First-principles data

Compound	Symmetry	Case	Theory	Result
MgZrRuRh	P4mm	Sn substituting for Mg, 1 in 8	PBEsol	substitution energy -1.08 eV
NiLi<sub>2</sub>O<sub>2</sub>	P-3m1	(0001) slab, 14.8 Å slab	HSE06	surface energy 0.43 J/m2